Simulation summary

When inward hopping of H at the Si termination of Mo₃Si(110) (1.5 H atoms/nm², from its most stable site on the surface to that up to 2.15 Å deep, no tunneling) is calculated with BEEF-vdW + harmonic transition-state theory on rescaled rev-vdW-DF2 geometries and vibrations (remark: not checked against measurements), the lg(k/s⁻¹) at 200 °C is 2.4, the lg(k/s⁻¹) at 300 °C is 4.2 and the lg(k/s⁻¹) at 400 °C is 5.5.